| Crystal | Case | Theory | Remark | Result |
|---|---|---|---|---|
| bulk GaSb (F-43m) in which 3.12% of the antimony sites are occupied by sulfur (impurity density 5.5×10²⁰ cm⁻³) | periodic impurity array (q = 0), undoped r2SCAN+rVV10 latt. params., w/o SOC | LAK on r2SCAN geometries | not checked against measurements | L-valley offset from the conduction band edge in the undoped material 0.126 eV; dopant-induced change in the L-valley offset from the conduction band edge 0.084 eV; E_Δ − E_CBM (undoped, valley at k = 0.81 k_X) 0.455 eV; energy shift upon doping of the conduction valley at 0.81 of the Γ–X distance, measured from the band edge 0.151 eV |
| AlSb (F-43m) with Be on 3.12% of the Al sites (5.4×10²⁰ cm⁻³) | periodic array of neutral dopants, at the undoped r2SCAN+rVV10 lattice, no spin-orbit coupling | LAK on r2SCAN geometries | not checked against measurements | L-valley offset from the conduction band edge in the undoped material 0.216 eV; dopant-induced change in the L-valley offset from the conduction band edge -0.006 eV; energy of the Γ valley above the CBM (undoped) 0.706 eV; doping-induced change in the conduction valley offset E_Γ − E_c -0.014 eV |
| bulk SiGe (F-43m) in which 3.12% of the germanium sites are occupied by magnesium (impurity density 7.3×10²⁰ cm⁻³) | ordered-alloy model without spin-orbit coupling, periodic arrangement of neutral dopant atoms, undoped bulk r2SCAN cell dimensions | TASK on r2SCAN geometries | not checked against measurements; its carriers are neither clearly free nor bound | L-valley offset from the conduction band edge in the undoped material 0.541 eV; dopant-induced change in the L-valley offset from the conduction band edge 0.019 eV |
| bulk GaAs (F-43m) in which 3.12% of the gallium sites are occupied by boron (impurity density 6.9×10²⁰ cm⁻³) | periodic neutral impurities, r2SCAN lattice of the undoped host, spin-orbit coupling neglected | r²SCAN | not checked against measurements | L-valley offset from the conduction band edge in the undoped material 0.409 eV; dopant-induced change in the L-valley offset from the conduction band edge 0.052 eV |